AlAs2Ga in P3m1 (+1% (0001) biaxial strain) was studied in PBEsol on HSE06 bands with spin–orbit coupling, where its spherically averaged electron mobility μ_n (300 K) equals 3666 cm² V⁻¹ s⁻¹, its electron mobility μ_n (avg. in strained plane, T = 300 K) equals 4255 cm² V⁻¹ s⁻¹, its μ_n (300 K, normal to strain plane) equals 2486 cm² V⁻¹ s⁻¹, its hole mobility μ_h at 300 K (averaged over directions) equals 285.3 cm² V⁻¹ s⁻¹ and its μ_h (strain-plane average, 300 K) equals 338.9 cm² V⁻¹ s⁻¹.